First-principles data

Compound & Space group & System & Theory & Remark & Result & experiment \\
\hline
SnGa$_{4}$Se$_{7}$ & Pc, monoclinic & uniaxial strain ∥ [001]: -0.5% & PBEsol & doubtful & harmonic mean of the directional hole effective masses 1.430 m_e & - \\
Ca$_{3}$BiNiO$_{6}$ & C2/c, monoclinic & - & r2SCAN & - & net magnetization 0.1 μ_B/atom & - \\
Al$_{4}$PAs$_{3}$ & Pmm2, orthorhombic & -2.4% isotropic strain within the (001) plane & GFN1-xTB (tight binding) & - & strain energy 7.093 meV/atom; average of the two in-plane principal stresses (tension taken as positive) -2.286 GPa & - \\
AgSO$_{3}$ & P2$_{1}$/m, monoclinic & - & MACE-MPA-0+D3(BJ) (machine-learned potential) & - & mean atomic volume 13 Å³ per atom & - \\
Zn$_{5}$Pb & R32, rhombohedral & - & PET-OMAD-S (machine-learned potential) & - & C$_{11}$ 84.70 GPa; C$_{12}$ 80.16 GPa; C$_{13}$ 44.40 GPa; C$_{33}$ 68.58 GPa; C$_{44}$ 20.55 GPa & - \\
AlB$_{5}$N$_{6}$ & Amm2, orthorhombic & P = 3 GPa & PBE+D3(BJ) & - & lattice parameter a 6.195 Å; b lattice parameter 2.580 Å; length of lattice vector c 13.72 Å; ρ$_{calc}$ 2.501 g/cm^3; mean NN distance 1.470 Å; shortest N nearest-neighbour distance 1.373 Å & - \\
BiFeO$_{3}$ & P4mm, tetragonal & - & PBE & - & maximum atom-resolved spin moment 3.928 μB & BiFeO3 (R3c): ordered moment = 3.75 μB (for Fe) \\
GeSi2 & P3m1 & -3% uniaxial strain along [0001], other dimensions held & GFN1-xTB (tight binding) & without LO-TO splitting & ω$_{max}$(Γ) 457 cm-1 & - \\